crystal & system & functional & remark & barrier to migrate 10 Å from its lowest site [eV] \\
\hline
extra Ag atom in amorphous SiO$_{2}$ with one OH group per six Si & charge state +1, averaged over cells & r2SCAN+rVV10 on r2SCAN geometries & not checked against measurements; the glass is a bond-switching model & 0.68 \\